Simulation summary

β-gallium oxide, Li_{Ga} defect, Ga site with CN = 4, q = 0, Cs defect geometry; HSE06 at r2SCAN's lattice; interatomic distance d_Li–O from the defect Li, averaged over 4 adjacent O atoms: 1.906 Å